{"compound": "monoclinic O2Zr", "system": "Rh dopant on a Zr site (Rh_Zr), charge +1, spin 1, about C1 symmetry, nucleus: Rh with 6 O at 1.82 to 2.14 Å, part of the defect and with the most spin", "method": "DFT-HSE06", "remark": "transition-metal guests' couplings missed their lab check; the orbital term is left out, and may be large", "principal component of the ¹⁰³Rh A tensor smallest in absolute value [MHz]": 16.8, "intermediate-magnitude principal value of the ¹⁰³Rh hyperfine tensor [MHz]": 46.9, "principal component of the ¹⁰³Rh A tensor largest in absolute value [MHz]": 51.0, "A_iso,cp(¹⁰³Rh) [MHz]": 12.4}
{"compound": "rutile (O2Ti)", "system": "Rh dopant on a Ti site (Rh_Ti), charge +1, spin 1, about Cs symmetry, nucleus: Rh with 6 O at 1.82 to 1.99 Å, part of the defect and with the most spin", "method": "DFT-HSE06", "remark": "transition-metal guests' couplings missed their lab check; the orbital term is left out, and may be large", "principal component of the ¹⁰³Rh A tensor smallest in absolute value [MHz]": 17.0, "intermediate-magnitude principal value of the ¹⁰³Rh hyperfine tensor [MHz]": 45.8, "principal component of the ¹⁰³Rh A tensor largest in absolute value [MHz]": 50.1, "A_iso,cp(¹⁰³Rh) [MHz]": 12.2}